{"compound": "splitting of surface-bound CH₃CH(CH₃)OH into surface-bound CH₃C(CH₃)OH and one hydrogen adatom on iridium (111) precovered with methylcyclopentadienyl at an areal density of 1.9 nm⁻²", "system": "cell cross-section 1.61 nm^2", "method": "harmonic transition-state theory on RPBE//rev-vdW-DF2", "remark": "any barrier to entering the layer is left out; may be too fast, as any rise to the separated fragments isn't counted", "log10 of the reactive sticking coefficient at 300 °C, neglecting site blocking by the layer": -15.1}
{"compound": "single Au adatom on the Pd(100) surface", "method": "RPBE", "remark": "the same calculation in r2SCAN+rVV10 missed its lab check on metal adatoms; the slab's magnetism may be an artefact", "E_ads (vs. isolated atom, negative = bound) [eV]": -2.576}
{"compound": "a-InGaZnO₄ (low density, 5.53 g/cc)", "system": "O atom (bonded to 2 In and 2 Zn; 3.42 Å from the defect) at an O vacancy holding two H (charge 0; as two H on metals; the missing O was bonded to 3 In and 1 Ga; nearest metals Ga at 1.9 Å, In at 2.3 Å, In at 2.4 Å, In at 2.8 Å and Zn at 3.3 Å)", "method": "DFT (r2SCAN)", "remark": "not checked against measurements; a learned potential made the glass; includes a lasting rearrangement of the glass; with the core hole its sign may differ", "O 1s XPS binding energy shift (initial-state approximation) referenced to the mean of all O sites in the defect-free film [eV]": -0.16, "defect-induced initial-state shift in the O 1s binding energy of the same atom [eV]": 0.19}
{"compound": "gaseous AlMe(NH3)", "system": "name: ammine(methyl)aluminium", "method": "G0W0@ωB97X-D3(BJ)//ωB97X-D3(BJ)", "remark": "not checked against measurements", "negative of the energy of occupied level 2 relative to vacuum, counted from the highest, degenerate levels grouped [eV]": 10.5, "negative of the energy of occupied level 3 relative to vacuum, counted from the highest, degenerate levels grouped [eV]": 13.2, "negative of the energy of occupied level 4 relative to vacuum, counted from the highest, degenerate levels grouped [eV]": 14.2, "negative of the energy of occupied level 5 relative to vacuum, counted from the highest, degenerate levels grouped [eV]": 18.2, "negative of the energy of occupied level 6 relative to vacuum, counted from the highest, degenerate levels grouped [eV]": 21.2, "negative of the energy of occupied level 7 relative to vacuum, counted from the highest, degenerate levels grouped [eV]": 29.2}
{"compound": "ZrCl4 adsorbed on zinc-blende ZnS(110), with one H2S for each top Zn, a third of them split into SH and H", "system": "coverage 0.82 per nm², intact", "method": "r2SCAN+rVV10", "remark": "at best metastable, as a reacted form is lower in r2SCAN+rVV10", "length of the shortest adsorbate-to-surface Zr-S bond [Å]": 2.79, "shortest H-bond distance r(H···Cl), surface S-H donor [Å]": 2.37, "largest adsorption-induced change in Zr-Cl bond length [Å]": 0.057}
{"compound": "defect complex of N_O and H near the interface of amorphous HfO₂ on amorphous InGa₃Zn₂O₈", "system": "2.3 Å from interface 1 on the amorphous InGa₃Zn₂O₈ side", "method": "HISS", "remark": "one site in one model; shallow levels aren't counted; the passivant doesn't stay bonded at the defect; includes a wider rearrangement of the stack; a more oxidized form may be more stable; its depth differs with its charge", "stable charge state at the VBM of amorphous InGa₃Zn₂O₈ [e]": 6, "defect charge state with the Fermi level at the conduction band edge of amorphous InGa₃Zn₂O₈ [e]": 0.00}
{"compound": "near-interface V_Al, Si₃N₄ on the polar faces of Al₀.₂₅Ga₀.₇₅N", "system": "Al₀.₂₅Ga₀.₇₅N side of interface 2, the N-face (0001̄) of Al₀.₂₅Ga₀.₇₅N facing Si₃N₄, 3.9 Å in, 4 N neighbours", "method": "hybrid DFT (HSE06)", "remark": "one site in one model", "total spin magnetization in charge state +1 [Bohr magnetons]": 4, "shortest N···N separation across the vacancy, charge state +1 [Å]": 3.55, "Hirshfeld spin moment of the N atom carrying the most spin, charge state +1 [Bohr magnetons]": 0.74}
{"compound": "Ge-doped rocksalt ZnO with Ge on 4.17% of cation sites and charge-compensating cation vacancies on 4.17%", "system": "fully relaxed Zn₄₄Ge₂O₄₈ supercell, one special quasi-random structure", "method": "r2SCAN+rVV10", "volume per cation [Å^3]": 19.17}
{"compound": "otherwise clean AlN(10-10)", "system": "reaction NH3(g) + Cl* → NH2* + HCl(g) (exchange with a surface group; the molecule's H atom bonds to the surface group's Cl atom, and the rest of the molecule stays on the surface) at a surface Al atom, a neighbouring N bears H, 1.23 nm² cell", "method": "transition-state theory on r2SCAN+rVV10", "remark": "not checked against measurements; a higher saddle may lie on the way; the barrier may be largely the molecule's release from another site; the products lie above the transition state", "base-10 logarithm of the forward reaction rate (s⁻¹ per vacant site) for the gaseous reactant at 1 Torr and 1100 °C": -0.5, "base-10 logarithm of the forward reaction rate (s⁻¹ per vacant site) for the gaseous reactant at 1 Torr and 1350 °C": 0.1, "base-10 logarithm of the forward reaction rate (s⁻¹ per vacant site) for the gaseous reactant at 1 Torr and 1600 °C": 0.5, "base-10 log of the elementary-step rate constant, in s⁻¹, from the adsorbed initial state at 1100 °C": 2.8, "base-10 log of the elementary-step rate constant, in s⁻¹, from the adsorbed initial state at 1350 °C": 4.5, "base-10 log of the elementary-step rate constant, in s⁻¹, from the adsorbed initial state at 1600 °C": 5.7}
{"compound": "4H-SiC", "system": "P_{C}–Ti_{Si} center, 4H polytype, charge 0, spin 1/2, on the quasi-cubic site of C and the quasi-cubic site of Si, about Cs symmetry, nucleus: Si with 3 C at 1.86 to 1.87 Å and 1 P at 2.15 Å, 3.76 Å from the atom with the most spin, mean of 2 alike", "method": "hybrid DFT (HSE06)", "remark": "not fully relaxed", "N↑ − N↓ in the atom's Voronoi cell [electrons]": 0.011, "net s-electron spin within the atom's projector augmented-wave sphere [electrons]": 0.002, "p-orbital spin population in the atom's PAW sphere [electrons]": 0.004, "d-projected spin magnetization within the atom's PAW sphere [electrons]": 0.001}
{"compound": "bare Si0.5Ge0.5(100), with buckled dimers (p(2×2))", "system": "Cl atom (in Cl3Ti; bonded to Ti) of reacted TiCl4 (split into Cl3Ti (on Ge and Si) and Cl (on Si)), coverage 0.82 per nm²", "method": "HSE06 ΔSCF on r2SCAN+rVV10 geometries", "remark": "not checked against measurements; one random arrangement of the alloy; other products may be lower; less sure, as electrons probably drifted into a level that the hole pulls down", "Cl 2p3/2 core-electron binding energy shift (ΔCEBE) relative to Cl bound to Ti in an isolated TiCl₄ molecule [eV]": -2.49}
{"compound": "diamond(100)-(2×1), with one H on each dimer atom, after replacing 1.0 H per nm² by F", "system": "1.01 nm^2 surface supercell", "method": "RPBE//r2SCAN+rVV10", "remark": "r2SCAN+rVV10 missed its lab check on level shifts", "vacuum potential energy step change from the unmodified surface, relative to the deep-slab potential [eV]": 0.29}